DFT results

When the reaction Mo(NMe2)3* + H2 → MoH(NMe2)2* + HNMe2 on TiN(111), with a full layer of O in the places of the next N, and H on one O in three, carrying the product of O-H* + Mo(NMe2)4 → O-Mo(NMe2)3* + HNMe2 (0.93 nm² cell) is calculated with r2SCAN+rVV10 (remark: the precursor's own reaction is doubtful), the product-state length of the newly formed Mo–H bond is 1.75 Å.